{"compound": "isolated slab with 6 metal-atom layers built from bulk P42/nmc ZrO2 in the (101) orientation", "system": "indexed on a 3.6 × 3.6 × 5.2 Å cell, bare, doped with 1 La for Zr and 1 F for O per 45 Å² cell, dopants in the middle layers", "method": "r2SCAN+rVV10", "remark": "not checked against measurements", "minimum La–F distance [Å]": 3.74, "change in bond vectors far from the dopant atoms (mean) [Å]": 0.12}